Simulation summary

## Y₄Se₃STe₂ (space group #5)
hybrid DFT (HSE06) results
mass per unit volume: 4.617 g/cm^3
average nearest-neighbour interatomic distance: 2.831 Å
a: 6.988 Å
b-axis lattice constant: 13.46 Å
cell length c: 6.987 Å
angle between the a and c axes of the conventional cell: 105.7 degrees

## Na₂MgAlF₇ weberite, neutral missing fluorine atom (next to 1 Al), 44-atom host supercell
GW (G₀W₀@r2SCAN) results
calculated largest energy gap near the Fermi level: 6.478 eV
calculated HOMO-LUMO energy gap ΔEHL: 3.709 eV